Zn2CdO3 (Imm2) was studied in LDA, where its average volume per atom equals 12.8 Å³/atom. Al4PAs2Sb (I-42m) was studied in DD-RSH-CAM, where its calculated minimum direct band gap equals 1.813 eV. Co4FeNi3 (Im-3m) was studied in PBEsol+DMFT, where its largest screened d-shell local moment in the paramagnetic phase equals 2.326 Bohr magnetons and its maximum instantaneous local moment of a d shell equals 2.629 Bohr magnetons. W2CSi (Pmc21) (using the Ti2CSi cell parameters) was studied in r²SCAN+D3(BJ), where its calculated energy band gap equals 0.00 eV.